optB88-vdW run on PdBrCl in Cc, +1% [100] uniaxial strain finished: calculated direct band gap = 1.049 eV
r2SCAN meta-GGA run on FePdCo in P3̄m1 (remark: doubtful: it includes the strain energy of another functional's geometry) finished: E_form = 0.03 eV atom⁻¹
DFT (PBEsol) run on Ni₅Pd₃ in P2/m, +2.25% [100]/[010] shear strain finished: magnetic moment per atom = 0.56 μ_B/atom
DFT (PBE) run on D022 Ni₃Ta, P = 6 GPa finished: density of states within about 0.2 eV of the Fermi energy = 0.361 states/eV per atom, ⟨v_F⟩ = 4.520 10⁵ m/s